When Al-site Si (site 2 of 4) in trigonal Ga$_{2}$Al$_{4}$AsSb$_{5}$ (P3m1) (1 in 16) is calculated with r2SCAN+rVV10, the substitution energy is 1.65 eV.
We ran PBEsol on Te substituting for Si (site 2 of 2) in α-Si3N4 (P31c) (1 in 12) and found that its substitution energy is 7.72 eV.
We ran PBEsol on Rh substituting for Co in SrCo2PAs (I4mm) (1 in 10) and found that its substitution energy is -0.24 eV.
When Al-site Be (site 2 of 2) in trigonal Ga$_{2}$Al$_{2}$As$_{3}$Sb (P3m1) (1 in 8) is calculated with PBEsol, the substitution energy is 0.67 eV.
When Zn substituting for Ga (site 1 of 3) in Ga3AlN3P (Pm) (1 in 12) is calculated with r2SCAN, the substitution energy is 0.64 eV.
We ran r2SCAN+rVV10 on Ge-site Si in tetragonal Sc$_{2}$CoAl$_{4}$Ge$_{2}$ (I4/mmm) (1 in 8) and found that its substitution energy is 0.19 eV.
When As-site Te (site 5 of 6) in triclinic Ga$_{2}$AlB$_{3}$As$_{6}$ (P1) (1 in 24) is calculated with PBEsol+D3 (remark: doubtful: it includes the strain energy of another functional's geometry), the substitution energy is 1.19 eV.
We ran LDA on Zn-site In (site 1 of 3) in orthorhombic Ba$_{2}$PdZn$_{4}$Ge$_{3}$ (C222) (1 in 12) (remark: doubtful: it includes the strain energy of another functional's geometry) and found that its substitution energy is 0.06 eV.
When Cu-site Zn (next to 7 La and 2 Ru) in orthorhombic La$_{4}$RuCu$_{3}$ (Pmm2) (1 in 12) is calculated with PET-OMat-S (machine-learned potential), the substitution energy is -0.28 eV.
When Y-site K (15-fold site) in hexagonal Y$_{5}$Si$_{3}$ (P6$_{3}$/mcm) (1 in 20) is calculated with r2SCAN+SOC, the substitution energy is 2.67 eV.
When Ir-site Sb in rhombohedral ZnIrF$_{6}$ (R-3) (1 in 4) is calculated with r2SCAN (remark: doubtful), the substitution energy is -3.98 eV.
We ran PET-OMat-S (machine-learned potential) on Cu-site Zn in rhombohedral AgCuF$_{6}$ (R-3) (1 in 4) and found that its substitution energy is -1.64 eV.
We ran LDA on Si substituting for Te in skippenite (Bi2Se2Te) (R-3m) (1 in 7) and found that its substitution energy is 2.52 eV.
We ran PBEsol on Co-site Mn in tetragonal Co$_{2}$Pd$_{9}$Au (P4/mmm) (1 in 8) and found that its substitution energy is -0.98 eV.
We ran r2SCAN+rVV10 on Ge substituting for Ga (next to 12 Fe and 2 Ga) in Fe13Ga3 (Amm2) (1 in 6) (remark: doubtful: it includes the strain energy of another functional's geometry) and found that its substitution energy is 0.16 eV.
When substitutional Si on the Bi site in RbLi₂BiCl₆ (R3̄) (1 out of 4) is calculated with PBEsol, the substitution energy is 1.17 eV.
We ran r2SCAN on Pt-site Au in orthorhombic ScPtGe (Pnma) (1 in 8) and found that its substitution energy is 1.17 eV.
When Sc substituting for Ca in Ca2Ni3GaSi4 (P-4m2) (1 in 8) is calculated with r2SCAN, the substitution energy is -0.65 eV.
When Bi-site Zn in orthorhombic BiGaO$_{3}$ (Pcca) (1 in 8) is calculated with PBEsol, the substitution energy is 1.49 eV.
We ran WC on I substituting for Te (site 2 of 3) in Cd3SeTe2 (P-4m2) (1 in 8) (remark: doubtful: it includes the strain energy of another functional's geometry) and found that its substitution energy is 0.55 eV.
We ran BEEF-vdW on Cu-site Li in tetragonal Ti$_{2}$FePt$_{2}$CuAl$_{2}$ (P-4m2) (1 in 4) (remark: doubtful: it includes the strain energy of another functional's geometry) and found that its substitution energy is -0.29 eV.
We ran HSE06 on Ru-site In in WC-type ruthenium monoboride (1 in 18) (remark: doubtful) and found that its substitution energy is 4.42 eV.
When Fe-site Ge in B2 CoFe (1 in 16) is calculated with PBEsol, the substitution energy is -0.60 eV.
When Be substituting for Al in Al (I4/mmm) (1 in 36) is calculated with AM05 (remark: doubtful: it includes the strain energy of another functional's geometry), the substitution energy is 0.69 eV.